{"formula": "Ir-on-Ir(111) thermal ALD with an Ir(EtCp)(1,5-cyclooctadiene) half-cycle followed by the N2H4 half-cycle", "case": "doses: 10 Pa for 2 s then 100 Pa for 10 s, with 5 s purges, cod: 1,5-cyclooctadiene", "xc": "a mean-field microkinetic model on r2SCAN+rVV10//rev-vdW-DF2 (worse than guessing on published processes)", "remark": "this model missed its lab check; the model has no sink for the precursor's carbon, so any that stays limits growth; no growth of Ir, with solid C favoured; that may be false, as this functional puts deposition too far uphill", "net growth per cycle (GPC) of Ir at 200 °C [atoms/nm²]": 0.00}
{"formula": "AB-type thermal ALD process (A = Ir(Me-amd)(CO)2, B = SiH3N(CH3)2) for IrSi on Si-terminated IrSi(011) in the b < a < c setting", "case": "doses: 10 Pa for 2 s then 100 Pa for 10 s, with 5 s purges, Me-amd: N,N'-dimethylacetamidinate", "xc": "a mean-field microkinetic model on r2SCAN+rVV10//rev-vdW-DF2 (worse than guessing on published processes)", "remark": "this model missed its lab check; growth from the precursor alone may be false; the precursor already loosens a ligand as it lands; the model has no sink for the precursor's carbon, so any that stays limits growth; no growth of IrSi, with solid SiC favoured; that may be false, as this functional puts deposition too far uphill; not yet steady", "net growth per cycle (GPC) of Ir at 200 °C [atoms/nm²]": 0.00, "net growth per cycle (GPC) of Si at 200 °C [atoms/nm²]": 0.00}